DFT results

LDA predicts that BiLiSe6Zr2 [Pmm2, orthorhombic] has a calculated smallest direct gap of 0.842 eV.

PBEsol+D3(BJ) predicts that sodium carbonate (Na2CO3) [C2/m, monoclinic] (under biaxial strain of -1.5% in the (001) plane) has a calculated smallest direct gap of 4.284 eV.

HSE06@PBE gives CaCdF4 [P4/nmm] a calculated smallest direct gap of 4.900 eV.

HSE06@PBE predicts that H6Mg2Os [Fm-3m, cubic] (under biaxial strain of -1% in the (111) plane) has a calculated smallest direct gap of 4.643 eV.

r2SCAN predicts that hafnium silicate (HfSiO4) [F-43m, cubic] (in the unit cell of GeSiO4) has a calculated smallest direct gap of 5.488 eV.

LDA gives Hf2O6PbSr [Fm-3m, cubic] (in the unit cell of PbSrTi2O6) a calculated smallest direct gap of 3.743 eV.

GW (G0W0@PBE) predicts that GeOs [P2_13, cubic] (under biaxial strain of +0.8% in the (111) plane) has a calculated smallest direct gap of 0.681 eV.

HSE06 predicts that diamond-cubic Si [Fd-3m] (at 1.5 GPa) has a calculated smallest direct gap of 3.361 eV. In the lab, Si (diamond, Fd-3m) at ambient pressure shows a smallest direct gap of 3.4 eV (approximate).

mBJ predicts that In2GaAs3 [Imm2] has a calculated smallest direct gap of 0.516 eV.

HSE06 gives GeSb2Sc2Se7 [P-3m1, trigonal] a calculated smallest direct gap of 0.767 eV.

HSE06+D3(BJ) predicts that CdO6Si2Zn [R3, rhombohedral] has a calculated smallest direct gap of 4.684 eV.

LDA gives AlIn2P2Sb [I-4m2, tetragonal] (under biaxial strain of +1.5% in the (001) plane) (remark: doubtful: the gap is so narrow that the bands may be crossed or inverted) a calculated smallest direct gap of 0.077 eV.

GW (G0W0@PBE) gives hexagonal potassium antimonide a calculated smallest direct gap of 0.714 eV. Measurements on it find a band gap of 1.1 eV (hexagonal, n-type photocathode).

HSE06@PBE gives wurtzite cadmium sulfide (under biaxial strain of +2% in the (0001) plane) a calculated smallest direct gap of 1.913 eV. In experiments on unstrained CdS (P63mc), the band gap is 2.42 eV (bulk).

GW (G0W0@PBE) gives FeMg3S8 [R-3, rhombohedral] a calculated smallest direct gap of 1.395 eV.

PBE0 predicts that GaAl3Sb2As2 [Amm2] has a calculated smallest direct gap of 1.835 eV.

PBE0@PBE gives AsGa2P [P-4m2, tetragonal] (strained +1.5% in shear between [110] and [001]) a calculated smallest direct gap of 2.237 eV. When GaP0.5As0.5 (alloy, F-43m) is measured, the smallest direct gap is 2.04 eV (polycrystal, 1e+17 carriers per cm³, 300 K, electroreflectance).

GW (G0W0@PBE) gives rock-salt barium selenide a calculated smallest direct gap of 3.276 eV. As measured, it has a smallest direct gap of 3.66 eV (NaCl structure, 2 K, at X).

HSE06 gives ZnCdHfGeO6 [R3] (+2.25% biaxial strain in the (0001) plane) a calculated smallest direct gap of 3.780 eV.

r2SCANh predicts that Ba2O6TiZr [P4/mmm, tetragonal] (+1.5% [110] uniaxial strain) has a calculated smallest direct gap of 3.098 eV.

PBEsol predicts that Al2O6SnSr [R32, rhombohedral] has a calculated smallest direct gap of 0.781 eV.

HSE06@PBE gives CdS3Zn2 [P3m1, trigonal] (-3% [11-20] uniaxial strain) a calculated smallest direct gap of 2.257 eV.

HSE06@PBE predicts that Bi3SbSTe5 [P1] (+0.75% shear strain between [010] and [100]) has a calculated smallest direct gap of 0.608 eV.

LDA predicts that GeN4SiZn2 [P2_1, monoclinic] (under biaxial strain of +0.5% in the (001) plane) has a calculated smallest direct gap of 2.828 eV.